Simulation summary

## α-GeTe in R3m, La on Ge's site
HSE06 results
remark: further charges may be stable
transition level above valence band (+1/0): 0.73 eV
transition level below conduction band (+1/0): 0.00 eV

## orthorhombic Sr₂GaAlSe₅ in Cmc2₁, orthorhombic, Si_Ga defect
HSE06 results
remark: further charges may be stable
transition level above valence band (+1/-1): 2.18 eV
transition level below conduction band (+1/-1): 0.09 eV

## hexagonal rubidium disulfide in P-62m, hexagonal, N_S defect, atomic position 2e: 0, 0, 0.32
r2SCAN+rVV10 with HSE06 band edges results
transition level above valence band (+1/0): 1.16 eV
transition level below conduction band (+1/0): 1.52 eV

## tetragonal AgCuIn<sub>2</sub>S<sub>4</sub> in I-42m, tetragonal, Ag-site Ho
DD-RSH-CAM results
remark: further charges may be stable; 4f levels left out
transition level above valence band (+2/+1): 1.45 eV
transition level below conduction band (+2/+1): 0.06 eV
transition level above valence band (+1/0): 1.49 eV
transition level below conduction band (+1/0): 0.01 eV

## monoclinic HZO in Pc, monoclinic, Y_Zr-Mg_Hf, chemically ordered alloy
HSE06 results
remark: the host may rearrange around Mg_Hf–Y_Zr(0)
transition level above valence band (0/-1): 1.18 eV
transition level below conduction band (0/-1): 4.41 eV

## diamond (carbon), Cᵢ defect
HSE06 results
transition level above valence band (+1/0): 1.10 eV
transition level below conduction band (+1/0): 4.21 eV
transition level above valence band (0/-1): 4.23 eV
transition level below conduction band (0/-1): 1.08 eV
transition level above valence band (-1/-2): 5.27 eV
transition level below conduction band (-1/-2): 0.03 eV

## tetragonal magnesium tin nitride in I-42d, tetragonal, Co_Sn defect
HSE06 results
transition level above valence band (+1/0): 0.65 eV
transition level below conduction band (+1/0): 1.53 eV
transition level above valence band (0/-1): 1.30 eV
transition level below conduction band (0/-1): 0.88 eV

## orthorhombic Cs₂RbInP₂ in Ibam, orthorhombic, Ba_Rb defect
HSE06 results
transition level above valence band (+1/0): 1.53 eV
transition level below conduction band (+1/0): 0.03 eV

## α-quartz germanium dioxide, V_O-P_Ge
HSE06 results
remark: P_Ge–v_O(+3) has rearranged away from the named sites; P_Ge–v_O(+3) may not be converged
transition level above valence band (+3/+1): 2.54 eV
transition level below conduction band (+3/+1): 2.93 eV

## monoclinic Ag₂MgSiSe₃S in Cm, monoclinic, Ni_Mg defect
r2SCAN with HSE06 band edges results
transition level above valence band (0/-1): 1.24 eV
transition level below conduction band (0/-1): 0.66 eV

## 2H-tungsten disulfide in P6₃/mmc, hexagonal, V_W-V_S
r²SCAN results
remark: a lower state of v_S–v_W(-1) may be missing
transition level above valence band (0/-1): 0.30 eV
transition level above valence band (-1/-2): 0.66 eV

## zinc-blende cadmium selenide in F-43m, cubic, Br_Se defect
HSE06 results
transition level above valence band (+1/0): 1.51 eV
transition level below conduction band (+1/0): 0.01 eV

## monoclinic Pr₂(HPO₃)₃·H₂O in P2₁/c, monoclinic, Zr_Pr defect, atomic position 4e: 0.09, 0.21, 0.46
r2SCAN with HSE06 band edges results
remark: 4f levels left out
transition level above valence band (+1/0): 5.07 eV
transition level below conduction band (+1/0): 2.35 eV
transition level above valence band (0/-1): 6.54 eV
transition level below conduction band (0/-1): 0.89 eV

## monoclinic hafnium oxide in P2₁/c, monoclinic, Sn_Hf-S_O
HSE06 results
remark: a level of S_O–Sn_Hf may be missing
transition level above valence band (+4/+2): 1.57 eV
transition level below conduction band (+4/+2): 4.12 eV
transition level above valence band (+2/0): 1.79 eV
transition level below conduction band (+2/0): 3.89 eV
transition level above valence band (0/-2): 4.59 eV
transition level below conduction band (0/-2): 1.10 eV

## 4H-silicon carbide, Nᵢ defect
HSE06 results
remark: N_i can rearrange into a lower defect
transition level above valence band (+2/+1): 0.12 eV
transition level below conduction band (+2/+1): 3.02 eV
transition level above valence band (+1/0): 0.96 eV
transition level below conduction band (+1/0): 2.18 eV
transition level above valence band (0/-1): 2.05 eV
transition level below conduction band (0/-1): 1.09 eV

## K2GeF6 in P-3m1, interstitial F
r2SCAN with HSE06 band edges results
transition level above valence band (+1/0): 1.48 eV
transition level below conduction band (+1/0): 7.26 eV
transition level above valence band (0/-1): 4.21 eV
transition level below conduction band (0/-1): 4.54 eV

## chalcopyrite silver gallium sulfide in I-42d, tetragonal, Sᵢ defect
r2SCAN with HSE06 band edges results
transition level above valence band (+1/0): 0.59 eV
transition level below conduction band (+1/0): 1.66 eV

## triclinic HfTi₃O₈ in P-1, triclinic, V_O defect, on the 2i (0.42, 0.63, 0.65) site
HSE06 results
remark: further charges may be stable
transition level above valence band (+2/+1): 3.33 eV
transition level below conduction band (+2/+1): 0.73 eV

## wurtzite indium arsenide, C_As defect
HSE06 results
transition level above valence band (0/-1): 0.04 eV
transition level below conduction band (0/-1): 0.43 eV

## orthorhombic KCuZrSe₃ in Cmcm, orthorhombic, V_Cu defect
HSE06 results
transition level above valence band (0/-1): 0.00 eV
transition level below conduction band (0/-1): 1.01 eV

## cubic Au₃NbTe₄ in P-43m, cubic, Nbᵢ defect
DD-RSH-CAM results
transition level above valence band (+2/+1): 0.14 eV
transition level below conduction band (+2/+1): 1.53 eV
transition level above valence band (+1/0): 1.12 eV
transition level below conduction band (+1/0): 0.54 eV
transition level above valence band (0/-1): 1.33 eV
transition level below conduction band (0/-1): 0.34 eV

## inverse spinel zinc orthostannate in P4₁22, tetragonal, Oᵢ defect
HSE06 results
transition level above valence band (+1/0): 0.92 eV
transition level below conduction band (+1/0): 2.39 eV
transition level above valence band (0/-2): 3.12 eV
transition level below conduction band (0/-2): 0.20 eV

## rhombohedral Sr₃MgPtO₆ in R-3c, rhombohedral, V_Mg defect
HSE06 results
transition level above valence band (0/-1): 0.67 eV
transition level below conduction band (0/-1): 3.82 eV
transition level above valence band (-1/-2): 1.15 eV
transition level below conduction band (-1/-2): 3.34 eV

## Ba4MgSi2N6 in Fddd, Ba vacancy, site 16g at 0.12 0.12 0.47
r2SCAN with HSE06 band edges results
remark: further charges may be stable
transition level above valence band (-1/-2): 0.71 eV
transition level below conduction band (-1/-2): 1.85 eV

## cubic NaPrTe₂ in Fd-3m, cubic, vanadium at the Pr position
HSE06 results
remark: 4f levels left out
transition level above valence band (0/-1): 0.67 eV
transition level below conduction band (0/-1): 0.96 eV

## MgZnO2 in P3m1, interstitial O
HSE06 results
transition level above valence band (+1/0): 0.64 eV
transition level below conduction band (+1/0): 2.90 eV
transition level above valence band (0/-2): 3.00 eV
transition level below conduction band (0/-2): 0.54 eV

## β-silicon nitride, O_N-Mg_Si
PBE0 results
transition level above valence band (+1/0): 0.40 eV
transition level above valence band (0/-1): 0.93 eV

## Sb2F7 in P21/m, Cl on F's site, site 4f at 0.09 0.01 0.78
HSE06 results
transition level above valence band (+2/0): 1.56 eV
transition level below conduction band (+2/0): 3.79 eV

## trigonal YSc₂N₃ in P-3m1, trigonal, Scᵢ defect
HSE06 results
remark: further charges may be stable
transition level above valence band (+3/+2): 0.91 eV
transition level below conduction band (+3/+2): 0.00 eV
transition level above valence band (+2/+1): 0.91 eV
transition level below conduction band (+2/+1): 0.00 eV
transition level above valence band (+1/0): 0.91 eV
transition level below conduction band (+1/0): 0.00 eV

## marcasite-type osmium ditelluride, F_Te defect
r2SCAN with HSE06 band edges results
remark: further charges may be stable
transition level above valence band (+1/0): 0.37 eV
transition level below conduction band (+1/0): 0.75 eV
transition level above valence band (0/-1): 0.57 eV
transition level below conduction band (0/-1): 0.56 eV

## rhombohedral RbTmO₂ in R-3m, rhombohedral, V_O defect
HSE06 results
remark: further charges may be stable; 4f levels left out
transition level above valence band (+2/+1): 2.66 eV
transition level below conduction band (+2/+1): 2.50 eV
transition level above valence band (+1/0): 4.17 eV
transition level below conduction band (+1/0): 0.98 eV

## GaAl7O12 in R-3, interstitial H
DD-RSH-CAM results
remark: further charges may be stable
transition level above valence band (+1/-1): 6.60 eV
transition level below conduction band (+1/-1): 2.78 eV